First-principles data

According to r2SCAN+rVV10, the band of the antisymmetric Mo-O stretch of O bonded to Mo and Rh (one mode per cell) at the reacting site before the step MoO2Cl* → MoO2* + Cl* (earlier: MoO2Cl2 dissociates at its bond to Cl) on bare Rh(111) (1.0 nm² cell) has a mean length of the bonds involved in the stretch of 1.761 angstrom and a k∥ (Cartesian, interatomic, along the bond) of 31.4 eV/Å². At the HSE06 level, Ga on Zr's site next to Ta on Zr's site in monoclinic ZrO2 (P21/c) (in its lowest form at each charge) (remark: the supercell may bias an open shell's anisotropy; not checked against measurements) shows a ∂E^f/∂ε_biax, (001) plane, tensile ε > 0, q = -1, EF = VBM of 154 meV/% and a formation energy change per unit tensile strain under [100] uniaxial stress, q = -1, EF at the valence band maximum of -5 meV/%. According to r2SCAN+rVV10, the ligand transfer F* + Hhfac → hfac* + HF, which hands hfac to a top Ga atom (originally bonded to 3 N and 3 F) on GaN(0001) at θ(F) = 0.75 ML with respect to top-layer Ga (simulation cell with a 1.40 nm² cross-section parallel to the surface) (remark: this method missed its lab check on barriers; a higher saddle may lie on the way; the polar slab has an unscreened field) has an ETS relative to the separated reactants of -1.65 eV. According to HSE06 (partly with r2SCAN force constants) + T-matrix and Boltzmann transport, chromium replacing gallium (Cr_Ga) in β-gallium oxide (octahedral Ga site, charge state +1, 2 unpaired electrons, no free-carrier scattering, 1×10²⁰ cm⁻³) (remark: the same calculation in r2SCAN missed its lab check on dopants that give free carriers; leaves out scattering by the defect's spin or reorientation; the change in the bonds probably reaches beyond the atoms calculated) has an average phonon-defect relaxation rate 1/τ at 1.5 THz, mass mismatch only of 0.027 ns⁻¹, an average phonon-defect relaxation rate 1/τ at 2 THz, mass mismatch only of 0.098 ns⁻¹, an average phonon-defect relaxation rate 1/τ at 3 THz, mass mismatch only of 0.50 ns⁻¹, an average phonon-defect relaxation rate 1/τ at 4 THz, mass mismatch only of 4.1 ns⁻¹ and an average phonon-defect relaxation rate 1/τ at 6 THz, mass mismatch only of 8.4 ns⁻¹. At the r2SCAN level, W5Si3 (I4/mcm) (W5Si3-type structure, in shear on (110) along [1-11], other stresses relaxed) shows an E_strain at shear strain γ = 1.4% of 1.3 meV atom⁻¹, an E_strain at shear strain γ = 3.5% of 7.8 meV atom⁻¹, an E_strain at shear strain γ = 7% of 30.8 meV atom⁻¹, an E_strain at shear strain γ = 10.5% of 67.1 meV atom⁻¹, an E_strain at shear strain γ = 14% of 113.7 meV atom⁻¹ and an E_strain at shear strain γ = 17.5% of 166.1 meV atom⁻¹. According to LDA, Zn/Zr co-substituted wurtzite AlN with cation-site fractions of 8.33% Zn and 8.33% Zr ((0001) layer, +3% biaxial strain, one quasi-random Al₄₀Zn₄Zr₄N₄₈ structure, lowest polarization-inversion path found with no constraint on the path, 48 formula units) (remark: not checked against measurements) has a polarization switching barrier of 64.5 meV per formula unit. At the r2SCAN+rVV10 level, the etch step *Ni + *OH + HF(g) → *Ni-F + H2O(g) (HF turning OH into H2O; once the site has reacted with 1 HF) on bare (100) facet of NiO (simulation cell with a 1.38 nm² cross-section parallel to the surface) (remark: not checked against measurements; no Hubbard U; other bonds change too) shows an overall reaction energy at the most favorable site found, separated reactants to separated products of 0.17 eV. At the PBEsol on HSE06 geometries level, Au on Si's site next to S on Si's site in diamond cubic Si (Fd-3m) (charge +1, spin 1, about C3v symmetry, nucleus: Si with 4 Si at 2.34 to 2.36 Å, 3.85 Å from the atom with the most spin, mean of 6 alike) (remark: the ground state is unsure) shows a Voronoi atomic spin population ρ of 0.045 electrons. At the HSE06 level, interstitial O in the SiO₂/Si(111) interface region (2.9 Å into amorphous SiO₂ from interface 1, bonded to 1 O + 1 Si at charge 0 and to 2 Si at charge -2) (remark: one site in one model; includes a wider rearrangement of the stack; this method missed its lab check) shows a U_eff (q = -1) of -0.96 eV. According to r2SCAN, a Zn atom (bonded to 4 O; to 5 O without the defect; 3.02 Å from the defect) at an O vacancy (charge +2; the missing O was bonded to 2 In and 2 Zn; nearest metals In at 2.3 Å, In at 2.6 Å, Zn at 2.7 Å, Zn at 3.0 Å and Zn at 3.1 Å) in amorphous In-Ga-Zn-O (In:Ga:Zn = 2:1:3) (remark: such values missed their lab check; a learned potential made the glass) has a C_Q(⁶⁷Zn) of -16.1 MHz and an EFG asymmetry parameter η of 0.41. At the r2SCAN level, an extra Bi atom in hydrogenated amorphous silicon nitride (SiN:H) with 20% H (charge 0, mean over cells' lowest sites) (remark: this method missed its lab check; the glass is a bond-switching model) shows a d_min(Bi–X), X = any neighbouring atom of 2.29 angstrom. At the r2SCAN + harmonic transition-state theory level, Sᵢ diffusion in titanium trialuminide (I4/mmm, No. 139) (along the fastest diffusion direction, in the (001) plane) (remark: not checked against measurements; one saddle of the network is mostly a move of host atoms, with an assumed prefactor; most of the impurity would be trapped at vacancies, so a measured diffusivity would be lower) shows a log₁₀[D(100 °C)/(m² s⁻¹)] of -14.8, a log₁₀[D(400 °C)/(m² s⁻¹)] of -11.0, a log₁₀[D(800 °C)/(m² s⁻¹)] of -9.3, a diffusion Ea (local Arrhenius slope, 400 °C) of 0.62 eV and a log10 of the diffusion pre-exponential factor D0 (m²/s) at 400 °C of -6.4. At the r2SCAN level, an O atom (of a hydroxyl; neighbours Ga at 1.88 Å (which has 5 O), Zn at 2.01 Å (5 O); H at 0.972 Å; 0.97 Å from the defect) at interstitial H (charge -1; as a hydroxyl; nearest metals Ga at 2.4 Å, Zn at 2.5 Å, Zn at 2.7 Å, Ga at 3.2 Å and Ga at 3.2 Å) in a-Ga-Zn-O (cation ratio Ga:Zn = 2:1) (remark: not checked against measurements; a learned potential made the glass; metals trap two of the electrons; without the cell's charged background, about 0.2 eV higher per unit of positive charge; with the core hole its sign may differ) shows a ΔEB(O 1s, initial state) with respect to the pristine-film O average of 0.55 eV and an O 1s binding energy shift without final-state effects, relative to the same atom in the absence of the defect of 0.30 eV. At the r2SCAN on r2SCAN+rVV10 geometries level, an O atom (in C11H10Co2O5; bonded to C) of the adsorbed product of the step CCTBA → CO* + C11H10Co2O5* (CCTBA dissociates at its Co-C bond) on clean Mo(110) (areal coverage of 0.89 per square nanometer) (remark: the product may have lower forms; a charge-transfer final state, so the main line may lie higher) shows a final-state partial charge on O from Bader analysis, including the charge of the core hole of -0.72 e and an adsorbate Bader electron gain in the core-hole state (overstates charge transfer) of 0.93. At the r2SCAN ΔSCF on r2SCAN+rVV10 geometries level, an N atom (bonded to 2 C and Si, and to Ru of the surface; one of 2 alike) of intact adsorbed SiH2(NMe2)2 on (2×2)-O/Ru(0001) (0.25 ML, hcp hollow) (areal coverage of 0.99 per square nanometer) (remark: its lab check passed, but had no case like this; at best metastable, as a reacted form is lower; a bond of the surface opens) shows a N 1s binding energy (referenced to the Fermi level, calibrated to one measured line) of 398.01 eV. At the harmonic transition-state theory on rev-vdW-DF2 level, the reaction SiH₃Cl* → SiH₃* + Cl* on Si-terminated TaSi₂(101̄2) precovered with 9.2 Cl per nm² (1.53 nm² of surface per periodic cell) (remark: this method missed its lab check on clean surfaces' barriers; the surface itself rearranges; the layer rearranges into a higher form than its reference, and a lower one may exist; an adsorbed state may be short-lived; the layer has a lower arrangement that the search missed; the barrier may be too high, as the path starts above the reactants' lowest state; counts from the reactant's rearranged layer; the top may be too high, as its layer is in a higher form than the reactant's; may include a further rebuilding of the surface; the layer is metastable) shows a log10 of the backward rate constant in site⁻¹ s⁻¹ at 300 °C and unit coverages of -0.4.